DFT results

At the r2SCAN+rVV10 level, single Cu atom on freestanding GaSe monolayer with one Se vacancy in the top Se layer (remark: not checked against measurements; leaving the opening costs more) shows a through-sheet diffusion barrier from the deepest site of 1.60 eV.
According to rev-vdW-DF2 on r2SCAN+rVV10 geometries, one Mo atom on a free-standing octahedral (1T) PtS$_2$ monolayer missing one S atom from its upper face (remark: not checked against measurements; assumes that the spin changes freely; leaving the opening costs more; a lower state that displaces an atom of the sheet isn't counted) has a through-sheet diffusion barrier from the deepest site of 1.80 eV.
According to HSE06+rVV10 on r2SCAN+rVV10 geometries, one Pt atom on free-standing pristine monolayer InSe (remark: not checked against measurements) has a through-sheet diffusion barrier from the deepest site of 1.99 eV.
At the RPBE on r2SCAN+rVV10 geometries level, one Ta atom on free-standing pristine monolayer 1H-MoSe2 (remark: not checked against measurements; the top is a crossing of two electronic states; the highest hop lies on one face, not in the crossing; a lower state that displaces an atom of the sheet isn't counted) shows a through-sheet diffusion barrier from the deepest site of 1.61 eV.
At the RPBE on r2SCAN+rVV10 geometries level, one Hf adatom on unsupported graphene with a four-atom hole (a C and its three first neighbours) whose 6 dangling bonds are each passivated by one H (remark: not checked against measurements; assumes that the spin changes freely; leaving the opening costs more; a lower state that displaces an atom of the sheet isn't counted) shows a through-sheet diffusion barrier from the deepest site of 0.40 eV.
According to rev-vdW-DF2 on r2SCAN+rVV10 geometries, single Sr atom on a pristine 2D GaS sheet, one monolayer thick and freestanding (remark: not checked against measurements) has a through-sheet diffusion barrier from the deepest site of 3.32 eV.
According to HSE06+rVV10 on r2SCAN+rVV10 geometries, one Sc atom on free-standing graphene with a four-atom hole (one C and its three neighbours) (remark: not checked against measurements; leaving the opening costs more) has a through-sheet diffusion barrier from the deepest site of 1.08 eV.
At the RPBE on r2SCAN+rVV10 geometries level, lone iridium atom on a free-standing one-layer h-BN membrane with a 21.8° pentagon/heptagon tilt grain boundary of the N-N bonded type (remark: not checked against measurements; the highest hop lies on one face, not in the crossing) shows a through-sheet diffusion barrier from the deepest site of 2.13 eV.
According to rev-vdW-DF2 on r2SCAN+rVV10 geometries, one Pt atom on free-standing monolayer 1T-SnS2 with one S vacancy in the upper face (remark: not checked against measurements) has a through-sheet diffusion barrier from the deepest site of 2.22 eV.
At the HSE06+rVV10 on r2SCAN+rVV10 geometries level, one Mn atom on free-standing monolayer InSe with one Se vacancy in the upper face (remark: not checked against measurements; leaving the opening costs more) shows a through-sheet diffusion barrier from the deepest site of 1.51 eV.
According to r2SCAN+rVV10, one Li atom on suspended single-layer 1H-WS$_2$ containing one W vacancy (remark: not checked against measurements; leaving the opening costs more) has a through-sheet diffusion barrier from the deepest site of 0.75 eV.
According to rev-vdW-DF2 on r2SCAN+rVV10 geometries, a single Mo atom on unsupported pristine trigonal-prismatic (1H) monolayer MoS$_2$ at 2% equibiaxial tensile strain (remark: not checked against measurements; assumes that the spin changes freely) has a through-sheet diffusion barrier from the deepest site of 2.23 eV.
At the RPBE on r2SCAN+rVV10 geometries level, In on free-standing divacancy graphene (remark: not checked against measurements; leaving the opening costs more) shows a through-sheet diffusion barrier from the deepest site of 0.53 eV.
According to r2SCAN+rVV10, one Zr atom on free-standing monolayer graphene with a V2 defect singly H-terminated at all 4 rim sites (remark: not checked against measurements; leaving the opening costs more; a lower state that displaces an atom of the sheet isn't counted) has a through-sheet diffusion barrier from the deepest site of 1.53 eV.
According to r2SCAN+rVV10, one Y atom on free-standing pristine monolayer 1T-PtS2 (remark: not checked against measurements) has a through-sheet diffusion barrier from the deepest site of 2.98 eV.
At the RPBE on r2SCAN+rVV10 geometries level, Fe adatom on free-standing single-layer 1H-MoS$_2$ with a 21.8° tilt boundary of 5- and 7-fold rings containing S-S bonds (remark: not checked against measurements; leaving the opening costs more) shows a through-sheet diffusion barrier from the deepest site of 0.96 eV.
According to r2SCAN+rVV10, lone hafnium atom on a free-standing one-layer 1T-PtS$_2$ membrane with two S vacancies, one in each face and as near each other as possible (remark: not checked against measurements; may not be converged; the empty opening is metastable; leaving the opening costs more; a lower state that displaces an atom of the sheet isn't counted; a site away from the opening is lower) has a through-sheet diffusion barrier from the deepest site of 0.56 eV.
At the RPBE on r2SCAN+rVV10 geometries level, a single Ru atom on unsupported pristine trigonal-prismatic (1H) monolayer MoS$_2$ at 6% equibiaxial tensile strain (remark: not checked against measurements; may not be converged; assumes that the spin changes freely) shows a through-sheet diffusion barrier from the deepest site of 1.35 eV.
According to rev-vdW-DF2 on r2SCAN+rVV10 geometries, one Mo atom on free-standing graphene with a divacancy whose 4 rim atoms are replaced by N and O in turn (remark: not checked against measurements; leaving the opening costs more; a lower state that displaces an atom of the sheet isn't counted) has a through-sheet diffusion barrier from the deepest site of 1.82 eV.
At the rev-vdW-DF2 on r2SCAN+rVV10 geometries level, one Cu atom on free-standing pristine monolayer InSe (remark: not checked against measurements; may not be converged) shows a through-sheet diffusion barrier from the deepest site of 0.69 eV.
At the rev-vdW-DF2 on r2SCAN+rVV10 geometries level, one Ca atom on free-standing pristine monolayer InSe (remark: not checked against measurements; may not be converged) shows a through-sheet diffusion barrier from the deepest site of 2.05 eV.
According to RPBE on rev-vdW-DF2 geometries, one Sb atom on suspended single-layer 1H-TaS$_2$ containing one Ta vacancy (remark: not checked against measurements; leaving the opening costs more) has a through-sheet diffusion barrier from the deepest site of 1.20 eV.
At the RPBE on r2SCAN+rVV10 geometries level, single Ir atom on unsupported 1H-phase WSe$_2$ monolayer with one substitutional O at an upper-face Se site (remark: not checked against measurements; the saddle is unconfirmed) shows a through-sheet diffusion barrier from the deepest site of 2.03 eV.
At the RPBE on r2SCAN+rVV10 geometries level, Al single atom on pristine 1T-phase PtS$_2$ monolayer, free-standing (remark: not checked against measurements) shows a through-sheet diffusion barrier from the deepest site of 2.68 eV.